First-principles data

When Ga5GeHf6Ta4 (space group #5) (middle dopant pair) is calculated with N12 (remark: doubtful: it includes the strain energy of another functional's geometry), the pair binding energy (negative = bound) is 0.026 eV.
We ran LDA on a neutral Ge monovacancy (site 3 of 4) in Ge8Si7Sn (space group #38) (32-atom cell, chemical potentials of the pure elements) (remark: doubtful: it includes the strain energy of another functional's geometry) and found that its defect formation enthalpy ΔH_f is 2.60 eV.
When the (110) facet of AlIn2P3 (space group #36) (slab thickness = 8.0 Å) is calculated with r²SCAN, the specific surface energy is 0.70 J/m2.
When the (001) facet of scheelite-type GeO4U (slab thickness = 11.0 Å) is calculated with r²SCAN, the IP is 4.85 eV.
We ran GGA-PBEsol on a neutral N monovacancy (site 3 of 3) in Cr3N4Nb4W (space group #38) (cell size N_atoms = 24) and found that its DOS within ~0.4 eV of E_F is 0.447 states/eV per atom.
We ran r²SCAN on a neutral Pt monovacancy in Co7Fe5Pt2 (space group #12) (28-atom cell, chemical potentials of the pure elements) and found that its defect formation enthalpy ΔH_f is 2.19 eV.
When a neutral S monovacancy (site 1 of 5) in MgS5SeZn5 (space group #156) (36-atom cell, chemical potentials of the pure elements) is calculated with GGA-PBEsol, the defect formation enthalpy ΔH_f is 3.80 eV.
When Pb2SeTe (space group Pmm2) is calculated with r²SCAN, the unit-cell edge length a is 4.490 angstrom, the b-axis length is 6.363 angstrom and the lattice constant c is 4.587 angstrom.
We ran PET-MAD-S 1.6 (machine-learned potential) on As4BeSn2Zn (space group #82) and found that its C44 is 49.03 GPa, its VRH Poisson's ratio is 0.243, its isotropic aggregate V_P is 4.549 km/s, its v_t (polycrystal) is 2.649 km/s and its θ_D from elastic constants is 304.3 K.
When neutral antisite Sn on the Pd sublattice in PdSn2 (space group #225) (cell size N_atoms = 24) is calculated with GGA-PBEsol (remark: doubtful), the DOS within ~0.4 eV of E_F is 0.479 states/eV per atom.
We ran vdW-DF-cx on an Al-on-Zn substitution in AuMgZn2 (space group #139) (substitution level 1/16) (remark: doubtful: it includes the strain energy of another functional's geometry) and found that its substitution energy is 0.32 eV.
When Ti2NbB4 (space group Immm) is calculated with MACE-MPA-0 (machine-learned potential), the volume per atom is 10.0 A^3/atom.